crystal	symmetry	case	theory	remark	surface energy [J/m2]
(321)-oriented Ga1 Ir1 Ti6 surface	Pm-3, no. 200	-	r²SCAN	-	2.1
(211)-oriented Fe1 O6 Sb2 surface	P42/mnm, no. 136	-	r²SCAN	-	1.0
(103)-oriented Ag1 Al1 S4 Zn2 surface	I-4, no. 82	-	r²SCAN	-	0.6
(0001)-oriented O3-NaTiO2 surface	-	-	r²SCAN	-	0.9
spinel CdCr2S4	Fd-3m	(311) surface	r²SCAN	-	0.9
(100)-oriented Br2 F1 O1 P1 surface	P21/c, no. 14	-	r2SCAN+rVV10	perhaps lowered by a distortion	0.1
(130)-oriented Sn1 Ta1 Ti2 surface	Cmcm, no. 63	-	r²SCAN	-	2.0
(310)-oriented Ti1 V5 surface	C2/m, no. 12	-	PBEsol	-	2.5
(131)-oriented Cu2 Rb1 S3 surface	Cmcm, no. 63	-	r²SCAN	-	0.2
(110)-oriented Be1 Mg2 N2 surface	I4/mmm, no. 139	-	r²SCAN	-	0.8
(010)-oriented Co1 Fe5 surface	Cmmm, no. 65	-	r²SCAN	-	2.6
(010)-oriented Hf7 O16 Zr1 surface	P1, no. 1	-	r²SCAN	-	1.4
(001)-oriented As1 Bi1 In2 surface	I-42d, no. 122	-	r²SCAN	-	0.5
(201)-oriented Fe2 Ge1 Rh5 surface	Pbam, no. 55	-	r²SCAN	-	2.1
(001)-oriented Ca1 Pd3 Si2 surface	C2/m, no. 12	-	r²SCAN	-	1.4
(01-12)-oriented Ga3 Mn2 surface	P-3m1, no. 164	-	r²SCAN	-	1.1